First-principles data

crystal & symmetry & system & theory & result \\
\hline
B2O3 & Fdd2 & gap: HSE06, wavelength: 589, thickness: 500 & r2SCAN meta-GGA & computed Kane energy of the transition across the least direct gap 0.15 eV \\
YRbTe$_{2}$ & R$\bar{3}$m & - & DFT (PBE) & volume 38.0 Å³ per atom \\